Within GGA-PBE, the point defect V_Be[0] (site 3 of 3) in Be5Pd (Cm) (-0.5% biaxial strain in the (110) plane, 36-atom supercell) is found to have an average outward relaxation of the first-neighbor shell around the defect of -0.070 Å and a maximum host-atom displacement Δr_max of 0.093 Å. The point defect V_F[0] in hexagonal FH4N (periodic cell with 36 atoms) was studied in r2SCAN meta-GGA, where its average outward relaxation of the first-neighbor shell around the defect equals 0.035 Å and its maximum host-atom displacement Δr_max equals 0.043 Å. Within GGA-PBE, the point defect V_Cl[0] in vacancy-ordered double perovskite Cl6Cs2Sn (periodic cell with 36 atoms) is found to have an average outward relaxation of the first-neighbor shell around the defect of 0.025 Å and a maximum host-atom displacement Δr_max of 0.205 Å. The point defect Si_As[0] in chalcopyrite As2MgSi (periodic cell with 32 atoms) was studied in GGA-PBEsol, where its average outward relaxation of the first-neighbor shell around the defect equals -0.003 Å and its maximum host-atom displacement Δr_max equals 0.129 Å. The point defect V_P[0] (site 1 of 3) in GaIn5P6 (P-4m2) (periodic cell with 24 atoms) was studied in GGA-PBEsol, where its average outward relaxation of the first-neighbor shell around the defect equals -0.188 Å and its maximum host-atom displacement Δr_max equals 0.398 Å. A neutral W vacancy in scheelite SrWO4 (I41/a) (24-atom cell) was studied in GGA-PBE, where its average outward relaxation of the first-neighbor shell around the defect equals -0.478 Å and its maximum host-atom displacement Δr_max equals 0.565 Å. A neutral Zn vacancy in MgZnSe2 (P3m1) (36-atom cell) was studied in GGA-PBEsol, where its average outward relaxation of the first-neighbor shell around the defect equals -0.016 Å and its maximum host-atom displacement Δr_max equals 0.292 Å. The point defect Ti_Ta[0] (site 1 of 2) in C4Ta3Ti (Pmmm) (periodic cell with 32 atoms) was studied in GGA-PBE, where its average outward relaxation of the first-neighbor shell around the defect equals -0.013 Å and its maximum host-atom displacement Δr_max equals 0.015 Å. Within GGA-PBE, the point defect V_W[0] in NW (P6_3mc) (periodic cell with 36 atoms) is found to have an average outward relaxation of the first-neighbor shell around the defect of 0.068 Å and a maximum host-atom displacement Δr_max of 0.271 Å. Within GGA-PBEsol, the point defect Pt_Si[0] (next to 4 Hf, 3 Pt and 3 Si) in HfPtSi2 (Pmn2_1) (periodic cell with 32 atoms) is found to have an average outward relaxation of the first-neighbor shell around the defect of 0.036 Å and a maximum host-atom displacement Δr_max of 0.215 Å. The point defect Ga_As[0] (next to 4 Ga) in AlAs2Ga2P (P3m1) (periodic cell with 24 atoms) was studied in GGA-PBEsol, where its average outward relaxation of the first-neighbor shell around the defect equals 0.013 Å and its maximum host-atom displacement Δr_max equals 0.057 Å. A neutral La vacancy (next to 2 Al, 8 La and 2 Mg) in MgLa6Al (P4/mmm) (32-atom cell) was studied in GGA-PBEsol, where its average outward relaxation of the first-neighbor shell around the defect equals -0.104 Å and its maximum host-atom displacement Δr_max equals 0.315 Å.